[HSE06] orthorhombic AgCNS, +2% biaxial strain in the (001) plane: computed E_g (direct) = 3.524 eV
[MACE-MPA-0 (machine-learned potential)] FeCo5Ge2 in I4/mmm: elastic stiffness constant C44 = 99.68 GPa, Poisson's ratio (Voigt–Reuss–Hill average) = 0.410, longitudinal wave velocity of the polycrystalline aggregate = 5.297 km s⁻¹, S-wave velocity of the polycrystalline material = 2.069 km s⁻¹, θ_D^el = 307.5 K